Relaxed structures from a DFT study of the reaction Ca* + ZrCl4(g) → [1 Zr in Ca's place, with 2 Cl adsorbed]* + CaCl2(g) at a top Ca atom (originally bonded to 5 O) on bare CaO(100)

They can include metastable forms and reference structures, such as a clean host or a free molecule. Learned potentials proposed many of the starting structures, and made any amorphous part.

A slab (Ca47Cl2O48Zr), relaxed in r2SCAN+rVV10 with the first 24 atoms held:
98
Lattice="12.1866 0 0 4.6871 11.2492 0 0 0 27.5" pbc="T T F"
O 0 0.001 6.023
Ca 9.844 0.47 6
O 7.499 0.938 6.024
Ca 5.157 1.407 6
O 2.812 1.876 6.024
Ca 12.656 2.345 6
O 10.311 2.813 6.023
Ca 7.969 3.282 6
O 5.623 3.75 6.023
Ca 3.282 4.218 6.001
O 13.123 4.688 6.023
Ca 10.781 5.157 6.001
O 8.436 5.625 6.024
Ca 6.093 6.094 6
O 3.749 6.563 6.024
Ca 13.593 7.032 6
O 11.249 7.5 6.023
Ca 8.906 7.969 6
O 6.562 8.437 6.024
Ca 4.219 8.906 6.001
O 14.061 9.375 6.024
Ca 11.718 9.844 6
O 9.374 10.313 6.023
Ca 7.031 10.781 6
O 7.975 3.294 8.349
O 3.282 4.218 8.33
Ca 8.437 5.625 8.349
O 13.591 7.033 8.33
O 8.899 7.957 8.35
Ca 0 0.001 8.376
O 9.842 0.474 8.351
Ca 7.502 0.934 8.364
O 5.16 1.402 8.351
Ca 2.807 1.874 8.368
O 12.656 2.344 8.351
Ca 10.323 2.808 8.366
Ca 5.618 3.748 8.361
Ca 13.129 4.685 8.362
O 10.766 5.16 8.352
O 6.108 6.091 8.352
Ca 3.745 6.566 8.362
Ca 11.255 7.503 8.361
Ca 6.551 8.442 8.367
O 4.218 8.907 8.351
Ca 14.067 9.377 8.368
O 11.714 9.848 8.351
Ca 9.372 10.317 8.365
O 7.032 10.777 8.351
Ca 7.971 3.272 10.724
Ca 3.274 4.234 10.742
Ca 10.824 5.155 10.743
Ca 6.049 6.096 10.743
Ca 13.6 7.017 10.742
Ca 8.903 7.978 10.725
O 0 0.001 10.795
Ca 9.856 0.473 10.764
O 7.503 0.949 10.788
Ca 5.15 1.419 10.753
O 2.812 1.857 10.767
Ca 12.667 2.368 10.784
O 10.316 2.82 10.775
O 5.645 3.745 10.752
O 13.117 4.689 10.763
O 3.757 6.562 10.763
O 11.229 7.506 10.752
O 6.558 8.431 10.775
Ca 4.206 8.883 10.784
O 14.061 9.394 10.767
Ca 11.724 9.833 10.753
O 9.371 10.303 10.788
Ca 7.018 10.778 10.764
O 8.437 5.625 10.905
O 8.02 3.512 13.013
O 3.344 4.173 12.971
O 10.53 5.212 13.022
O 6.345 6.038 13.023
O 13.529 7.079 12.972
O 8.853 7.735 13.015
Ca 0 0 13.149
O 9.822 0.501 13.097
Ca 7.5 0.905 13.123
O 5.19 1.4 13.088
Ca 2.82 1.891 13.135
O 12.654 2.372 13.111
Ca 5.61 3.757 13.143
Zr 8.437 5.624 13.106
Ca 11.263 7.494 13.144
O 4.22 8.879 13.112
Ca 14.053 9.36 13.135
O 11.684 9.852 13.088
Ca 9.375 10.351 13.122
O 7.052 10.75 13.097
Ca 10.333 2.827 13.154
Ca 6.542 8.423 13.154
Ca 13.25 4.706 13.332
Ca 3.623 6.546 13.332
Cl 8.438 5.615 15.612
Cl 14.529 5.626 15.624

A slab (Ca47Cl2O48Zr), relaxed in r2SCAN+rVV10 with the first 24 atoms held:
98
Lattice="12.1866 0 0 4.6871 11.2492 0 0 0 27.5" pbc="T T F"
O 0 0.001 6.023
Ca 9.844 0.47 6
O 7.499 0.938 6.024
Ca 5.157 1.407 6
O 2.812 1.876 6.024
Ca 12.656 2.345 6
O 10.311 2.813 6.023
Ca 7.969 3.282 6
O 5.623 3.75 6.023
Ca 3.282 4.218 6.001
O 13.123 4.688 6.023
Ca 10.781 5.157 6.001
O 8.436 5.625 6.024
Ca 6.093 6.094 6
O 3.749 6.563 6.024
Ca 13.593 7.032 6
O 11.249 7.5 6.023
Ca 8.906 7.969 6
O 6.562 8.437 6.024
Ca 4.219 8.906 6.001
O 14.061 9.375 6.024
Ca 11.718 9.844 6
O 9.374 10.313 6.023
Ca 7.031 10.781 6
O 9.841 0.472 8.348
O 5.155 1.401 8.335
O 12.654 2.348 8.348
O 7.971 3.296 8.346
O 10.766 5.16 8.346
Ca 8.436 5.626 8.333
O 13.598 7.029 8.335
Ca 12.183 0.007 8.376
Ca 7.499 0.922 8.364
Ca 2.807 1.877 8.373
Ca 10.319 2.803 8.365
Ca 5.611 3.742 8.363
O 3.281 4.222 8.352
Ca 13.14 4.682 8.364
O 6.106 6.091 8.355
Ca 3.739 6.563 8.362
Ca 11.262 7.51 8.363
O 8.903 7.957 8.355
Ca 6.557 8.445 8.37
O 4.22 8.905 8.354
Ca 14.062 9.381 8.373
O 11.715 9.845 8.352
Ca 9.378 10.322 8.362
O 7.032 10.779 8.354
Ca 7.943 3.211 10.706
O 5.635 3.752 10.749
Ca 10.856 5.152 10.706
Ca 6.026 6.079 10.721
O 11.245 7.491 10.749
Ca 8.946 8.025 10.721
O 12.186 0.002 10.788
Ca 9.828 0.478 10.785
O 7.498 0.941 10.78
Ca 5.161 1.413 10.753
O 2.797 1.877 10.771
Ca 12.654 2.362 10.785
O 10.306 2.822 10.761
Ca 3.285 4.206 10.8
O 13.122 4.69 10.78
O 3.772 6.558 10.78
Ca 13.586 7.029 10.753
O 6.57 8.426 10.773
Ca 4.21 8.917 10.764
O 14.067 9.39 10.771
Ca 11.73 9.836 10.8
O 9.371 10.29 10.78
Ca 7.025 10.793 10.764
O 8.414 5.66 10.852
O 8.052 3.608 12.939
O 10.448 5.205 12.938
Zr 8.435 5.628 12.875
O 5.101 1.349 12.987
O 13.667 7.06 12.987
Ca 12.176 0.017 13.15
O 9.825 0.495 13.1
Ca 2.821 1.871 13.147
O 12.639 2.372 13.1
O 3.321 4.232 13.125
O 6.345 6.05 13.065
Ca 3.711 6.569 13.141
O 8.85 7.721 13.064
Ca 6.55 8.455 13.124
O 4.245 8.885 13.095
Ca 14.063 9.367 13.146
O 11.692 9.812 13.125
Ca 9.384 10.349 13.14
O 7.041 10.749 13.095
Ca 10.305 2.824 13.17
Ca 7.457 0.887 13.325
Ca 5.66 3.66 13.334
Ca 13.188 4.706 13.326
Ca 11.321 7.432 13.335
Cl 6.794 2.347 15.545
Cl 12.092 5.878 15.546

A slab (Ca47Cl2O48Zr), relaxed in r2SCAN+rVV10 with the first 24 atoms held:
98
Lattice="12.1866 0 0 4.6871 11.2492 0 0 0 27.5" pbc="T T F"
O 0 0.001 6.023
Ca 9.844 0.47 6
O 7.499 0.938 6.024
Ca 5.157 1.407 6
O 2.812 1.876 6.024
Ca 12.656 2.345 6
O 10.311 2.813 6.023
Ca 7.969 3.282 6
O 5.623 3.75 6.023
Ca 3.282 4.218 6.001
O 13.123 4.688 6.023
Ca 10.781 5.157 6.001
O 8.436 5.625 6.024
Ca 6.093 6.094 6
O 3.749 6.563 6.024
Ca 13.593 7.032 6
O 11.249 7.5 6.023
Ca 8.906 7.969 6
O 6.562 8.437 6.024
Ca 4.219 8.906 6.001
O 14.061 9.375 6.024
Ca 11.718 9.844 6
O 9.374 10.313 6.023
Ca 7.031 10.781 6
O 9.838 0.474 8.348
O 12.658 2.35 8.348
O 10.766 5.158 8.339
Ca 8.437 5.627 8.333
O 6.109 6.086 8.337
O 13.594 7.03 8.334
O 4.219 8.909 8.332
Ca 0.003 0.005 8.372
Ca 7.497 0.92 8.366
O 5.158 1.4 8.357
Ca 2.807 1.874 8.381
Ca 10.323 2.803 8.363
O 7.969 3.291 8.361
Ca 5.609 3.744 8.367
O 3.282 4.219 8.351
Ca 13.141 4.687 8.361
Ca 3.737 6.568 8.358
Ca 11.261 7.507 8.367
O 8.904 7.957 8.362
Ca 6.557 8.449 8.365
Ca 14.062 9.377 8.369
O 11.709 9.848 8.353
Ca 9.372 10.319 8.368
O 7.036 10.781 8.356
Ca 7.957 3.22 10.713
Ca 10.861 5.159 10.697
Ca 6.022 6.122 10.696
Ca 8.916 8.022 10.742
O 12.191 0.022 10.77
Ca 9.857 0.464 10.764
O 7.494 0.944 10.8
Ca 5.14 1.406 10.769
O 2.816 1.873 10.794
Ca 12.667 2.361 10.78
O 10.302 2.817 10.76
O 5.632 3.739 10.768
Ca 3.266 4.246 10.795
O 13.124 4.693 10.774
O 8.434 5.625 10.849
O 3.767 6.562 10.753
Ca 13.609 7.032 10.771
O 11.237 7.492 10.755
O 6.574 8.424 10.75
Ca 4.22 8.903 10.751
O 14.048 9.397 10.753
Ca 11.723 9.805 10.786
O 9.37 10.299 10.811
Ca 7.009 10.759 10.793
O 10.452 5.174 12.913
Zr 8.434 5.623 12.877
O 6.39 5.98 12.921
O 13.645 7.07 13.012
O 4.188 8.974 12.984
O 9.809 0.52 13.092
Ca 7.494 0.881 13.142
O 5.183 1.404 13.105
O 12.656 2.374 13.094
Ca 10.345 2.828 13.147
O 8.014 3.529 13.066
Ca 5.604 3.77 13.148
O 3.311 4.236 13.112
O 8.847 7.677 13.086
Ca 14.075 9.369 13.137
O 11.681 9.836 13.118
O 7.056 10.755 13.12
Ca 16.866 11.245 13.147
Ca 2.803 1.881 13.156
Ca 9.371 10.337 13.157
Ca 13.195 4.719 13.322
Ca 3.722 6.634 13.322
Ca 11.319 7.416 13.337
Ca 6.472 8.402 13.327
Cl 11.999 5.799 15.537
Cl 5.228 7.282 15.544

A slab (Ca47Cl2O48Zr), relaxed in r2SCAN+rVV10 with the first 24 atoms held:
98
Lattice="12.1866 0 0 4.6871 11.2492 0 0 0 27.5" pbc="T T F"
O 0 0.001 6.023
Ca 9.844 0.47 6
O 7.499 0.938 6.024
Ca 5.157 1.407 6
O 2.812 1.876 6.024
Ca 12.656 2.345 6
O 10.311 2.813 6.023
Ca 7.969 3.282 6
O 5.623 3.75 6.023
Ca 3.282 4.218 6.001
O 13.123 4.688 6.023
Ca 10.781 5.157 6.001
O 8.436 5.625 6.024
Ca 6.093 6.094 6
O 3.749 6.563 6.024
Ca 13.593 7.032 6
O 11.249 7.5 6.023
Ca 8.906 7.969 6
O 6.562 8.437 6.024
Ca 4.219 8.906 6.001
O 14.061 9.375 6.024
Ca 11.718 9.844 6
O 9.374 10.313 6.023
Ca 7.031 10.781 6
O 5.159 1.407 8.33
O 3.283 4.222 8.33
Ca 8.437 5.625 8.344
O 13.591 7.029 8.33
O 11.715 9.843 8.33
Ca 0 0.001 8.384
O 9.844 0.475 8.351
Ca 7.502 0.928 8.358
Ca 2.806 1.871 8.368
O 12.651 2.346 8.351
Ca 10.319 2.802 8.372
O 7.976 3.298 8.364
Ca 5.618 3.746 8.363
Ca 13.133 4.682 8.358
O 10.763 5.156 8.364
O 6.11 6.094 8.364
Ca 3.741 6.57 8.358
Ca 11.255 7.505 8.363
O 8.898 7.953 8.364
Ca 6.555 8.449 8.372
O 4.223 8.905 8.352
Ca 14.068 9.379 8.368
Ca 9.372 10.323 8.358
O 7.03 10.776 8.351
Ca 5.156 1.394 10.741
Ca 7.948 3.198 10.738
O 5.658 3.773 10.747
Ca 3.27 4.225 10.74
Ca 10.866 5.143 10.738
Ca 6.008 6.108 10.738
Ca 13.605 7.026 10.74
O 11.217 7.478 10.747
Ca 8.926 8.053 10.738
Ca 11.718 9.857 10.74
O 0 0.001 10.804
Ca 9.83 0.461 10.786
O 7.504 0.946 10.763
O 2.797 1.866 10.753
Ca 12.668 2.354 10.787
O 10.301 2.829 10.79
O 13.116 4.686 10.763
O 3.758 6.565 10.763
O 6.572 8.422 10.79
Ca 4.206 8.897 10.787
O 14.077 9.385 10.753
O 9.369 10.305 10.763
Ca 7.044 10.789 10.787
O 8.437 5.626 10.909
Zr 8.437 5.626 12.919
O 5.15 1.47 12.969
O 3.337 4.19 12.969
O 13.537 7.06 12.97
O 11.723 9.781 12.969
O 9.818 0.495 13.112
Ca 2.833 1.889 13.139
O 12.642 2.378 13.113
Ca 10.326 2.792 13.147
O 8.027 3.565 13.081
Ca 5.589 3.727 13.13
O 10.496 5.211 13.082
O 6.379 6.039 13.082
Ca 11.285 7.524 13.13
O 8.847 7.685 13.082
Ca 6.547 8.46 13.147
O 4.232 8.873 13.112
Ca 14.041 9.363 13.139
O 7.057 10.756 13.112
Ca -0.001 0.001 13.163
Ca 7.436 0.812 13.34
Ca 13.266 4.697 13.342
Ca 3.606 6.554 13.343
Ca 9.437 10.439 13.342
Cl 6.092 0.001 15.635
Cl 2.345 5.621 15.637
